We ran SevenNet-l3i5 (machine-learned potential) on Pt₇Cr [I4/mmm, #139] (+3% uniaxial strain along [001], other dimensions held) and found that its strain energy is 10.97 meV/atom and its uniaxial tensile stress (negative in compression) is 7.244 GPa. We ran rSCAN on AgCu2O4 [Imma] (-0.5% biaxial strain in the (010) plane) and found that its mean density of states in a window of roughly ±0.4 eV centred on E_F is 0.435 states/eV per atom. We ran PET-MAD-S 1.6 (machine-learned potential) on BiSbTe [Pnma, #62] (on the lattice of BiAsTe) and found that its bulk modulus B is 37 GPa. When Mg₅CaAs₄ [P-3m1, #164] (+1% biaxial strain in the (0001) plane) is calculated with r²SCAN, the m_e* is 0.38 mₑ. When Zn₃FeZr₂ [P6₃/mmc, #194] is calculated with MACE-MPA-0 (machine-learned potential) (remark: without LO-TO splitting), the highest-frequency Γ mode without LO–TO splitting is 257 cm^-1. When MnCrHf₂ [Fm-3m, #225] is calculated with r²SCAN+SOC, the net magnetic moment μ is 0.69 μ_B/atom. When FeCo7 [Fm-3m] is calculated with WC, the net magnetic moment μ is 1.72 μ_B/atom. When SnRh₂Np₂ [P4/mbm, #127] is calculated with r²SCAN, the average volume per atom is 21.1 Å3/atom.